{"compound": "rutile TiO₂", "system": "Ru on the Ti site, charge +2, spin 1, about C2 symmetry, nucleus: Ru with 6 O at 1.80 to 2.07 Å, part of the defect and with the most spin", "method": "DD-PBE0 on HSE06 geometries", "remark": "not checked against measurements", "¹⁰¹Ru NQCC (eQV_zz/h) [MHz]": 134}
{"compound": "AlN", "system": "Ru on the Al site, charge -2, spin 3/2, about C3v symmetry, nucleus: Ru with 4 N at 2.16 to 2.21 Å, part of the defect and with the most spin", "method": "PBEsol on HSE06 geometries", "remark": "not checked against measurements", "¹⁰¹Ru NQCC (eQV_zz/h) [MHz]": 30.4}